DFT results

## Pt2SeS3 in C2/m
r2SCAN with spin–orbit coupling results
remark: The undoped crystal's own electrons and holes change the coefficient by 10 μV/K or more up to 10¹⁹ per cm³ at 900 K, and the second set's often at heavier doping and lower temperature too. Those values, of which some even have their sign reversed, hang on the gap, and on giving electrons and holes the same relaxation time. r2SCAN usually makes a gap too narrow. HSE06 gives these bands a gap of 1.45 eV
undoped Seebeck coefficient (600 K): -430 μV/K
undoped Seebeck coefficient (900 K): -314 μV/K

## AgInS2 (silver indium sulfide) in R-3m
HSE06 with spin–orbit coupling results
undoped Seebeck coefficient (600 K): -112 μV/K
undoped Seebeck coefficient (900 K): -67 μV/K

## antiperovskite Sr3PbO
r2SCAN with spin–orbit coupling results
remark: The undoped crystal's own electrons and holes change the coefficient by 10 μV/K or more up to 10¹⁹ per cm³ at 300 K, up to 10¹⁹ at 600 K and up to 10²⁰ at 900 K, and the second set's often at heavier doping and lower temperature too. Those values hang on the gap, and on giving electrons and holes the same relaxation time. r2SCAN usually makes a gap too narrow. HSE06 gives these bands a gap of 0.02 eV
undoped Seebeck coefficient (300 K): 22 μV/K
undoped Seebeck coefficient (600 K): 30 μV/K
undoped Seebeck coefficient (900 K): 32 μV/K

## MgCdSi2P4 in I-4
r2SCAN with spin–orbit coupling results
undoped Seebeck coefficient (900 K): -476 μV/K